formula & system & method & remark & result \\
\hline
interstitial H near the interface of SiO2 on relaxed Si0.25Ge0.75(001) & 1.5 Å into the amorphous SiO2 from interface 2, bonded to 1 O at charge +1, bonded to 1 Si at charge -1 & HSE06 & one site in one model; the H stays a proton, with its electrons on the stack's own atoms; this method missed its lab check; includes rebonding & defect level above the Si0.25Ge0.75 VBM for a change of charge from 0 to +1 with atoms frozen in the initial-state geometry -0.25 eV; energy gained by relaxing the defect in charge state +1 from the geometry of charge state 0 0.59 eV; ΔQ (+1/0) 7.2 amu^½ Å \\
diffusion of the interstitial Cu along the Σ11 (113)[1-10] symmetric tilt grain boundary in rock-salt TiN & - & PBEsol & not checked against measurements; a path might leave an antisite behind & [33-2] migration barrier 2.89 eV; lowest-direction migration energy relative to bulk -0.59 eV; migration barrier in the easiest direction minus the bulk's, plus the segregation energy -8.05 eV \\